DFT results

BaOsFeO6 in P312, neutral Ar interstitial, 27-atom cell by r2SCAN (remark: doubtful) → spin polarisation in the vicinity of the Fermi level -35.32 %
(010)-oriented MnPt2Zn8 surface in Immm, no. 71, film thickness 3.5 Å by optB88-vdW (remark: not the ground state; doubtful) → spin polarisation in the vicinity of the Fermi level -34.69 %
(100)-oriented Ni4Cu3Zn surface in I4/mmm, no. 139, film thickness 4.0 Å by r2SCAN+rVV10 → spin polarisation in the vicinity of the Fermi level -59.77 %, maximum spin magnetic moment on a single atom 0.575 μ_B
EuPdP in P63/mmc, (11-20) surface, 6.2 Å film by HSE12 → spin polarisation in the vicinity of the Fermi level 60.07 %, maximum spin magnetic moment on a single atom 6.912 μ_B